First-principles data

Compound, Symmetry, System, experiment, Functional, Remark, Result
FeBN2, #164, -, -, DFT (LDA), -, electronic density of states near the Fermi level (within about 0.2 eV) 0.407 states/eV per atom
YTaP2Cl2, #187, -, -, SCAN, doubtful, electronic density of states near the Fermi level (within about 0.2 eV) 0.619 states/eV per atom
Zr2Ti2CN3, #166, -0.75% biaxial strain parallel to (0001), -, WC, -, electronic density of states near the Fermi level (within about 0.2 eV) 0.333 states/eV per atom
Fe2Co2PdNi3, #25, -, -, DFT-r2SCAN, -, electronic density of states near the Fermi level (within about 0.2 eV) 0.556 states/eV per atom; spin polarization ratio near the Fermi energy -53.91 %; maximum local spin moment 3.170 Bohr magnetons
NaBaNbBiO6, #216, -, -, DFT-r2SCAN, -, electronic density of states near the Fermi level (within about 0.2 eV) 0.171 states/eV per atom
CoPdSi2, #4, "ε_biax = +1% in the (001) plane, all other strains zero", -, LAK, -, electronic density of states near the Fermi level (within about 0.2 eV) 0.424 states/eV per atom
germanium-IV, -, -, "Ge (Fd-3m): Young's modulus = 132 GPa; Ge (cubic, Fd-3m): shear modulus = 53.82 GPa (298 K)", DFT-PBE, -, electronic density of states near the Fermi level (within about 0.2 eV) 0.197 states/eV per atom; shear modulus (VRH average) 37.37 GPa; Young's modulus E in the Hill approximation 92.34 GPa; E − E(diamond structure) 135.7 meV/atom
ZrTiVN3, #156, uniaxial strain ∥ [1-100]: +1.6%, -, DFT-PBEsol, -, electronic density of states near the Fermi level (within about 0.2 eV) 0.506 states/eV per atom; energy relative to the unstrained structure 2.946 meV/atom; tension-positive uniaxial stress 5.911 GPa
TaOS, Cmmm, -, -, DFT-r2SCAN, -, electronic density of states near the Fermi level (within about 0.2 eV) 0.424 states/eV per atom
hafnium(III) nitride, #216, -, -, DFT (LDA), -, electronic density of states near the Fermi level (within about 0.2 eV) 0.322 states/eV per atom; avg. Fermi velocity v_F 7.348 10⁵ m/s
titanium(III) nitride, #194, -, -, DFT (LDA), -, electronic density of states near the Fermi level (within about 0.2 eV) 0.355 states/eV per atom
ilmenite silver bismuthate, -, -2.4% biaxial strain parallel to (0001), -, DFT-PBEsol, doubtful, electronic density of states near the Fermi level (within about 0.2 eV) 0.213 states/eV per atom
Ag5NBr2, #166, -, -, DFT-PBE, -, electronic density of states near the Fermi level (within about 0.2 eV) 0.222 states/eV per atom
TaW2MoP4, Cm, +0.8% biaxial strain in the (001) plane, -, DFT-PBEsol, -, electronic density of states near the Fermi level (within about 0.2 eV) 0.445 states/eV per atom; energy relative to the unstrained structure 2.834 meV/atom; ⟨σ_∥⟩ (tension positive) 3.942 GPa
In2PSb, R3m, -, -, DFT (LDA), doubtful, electronic density of states near the Fermi level (within about 0.2 eV) 0.071 states/eV per atom
Li2AgIn, F-43m, -, -, vdW-DF-cx, -, electronic density of states near the Fermi level (within about 0.2 eV) 0.324 states/eV per atom; avg. Fermi velocity v_F 10.29 10⁵ m/s